DFT results

* B₆As₅Sb in Cm, monoclinic: mTASK (remark: doubtful) effective mass of electrons 0.27 mₑ